At the PBEsol on HSE06 geometries level, a scandium dopant on a zirconium site in m-zirconium dioxide (charge 0, spin 1/2, about C1 symmetry, nucleus: Zr with 7 O at 2.04 to 2.24 Å, 2.17 Å from the atom with the most spin) (remark: a lower, rearranged state exists; the isotropic part is numerically unsure by about 3 MHz; the isotropic part lacks core polarization) shows an isotropic component of the ⁹¹Zr hyperfine tensor of 7.42 MHz. At the r2SCAN on HSE06 geometries level, the gallium-silicon pair (Ga_Hf–Si_Hf) in ordered Hf0.5Zr0.5O2 [Pc] (polar orthorhombic phase, Hf and Zr in alternate (001) planes, charge 0, spin 1/2, about C1 symmetry, nucleus: Zr with 7 O at 2.04 to 2.33 Å, 3.45 Å from the atom with the most spin) (remark: a lower, rearranged state exists; the isotropic part is numerically unsure by about 3 MHz; the isotropic part lacks core polarization; in a test radical the isotropic part was over 25% off the all-electron value) shows an isotropic component of the ⁹¹Zr hyperfine tensor of 4.16 MHz.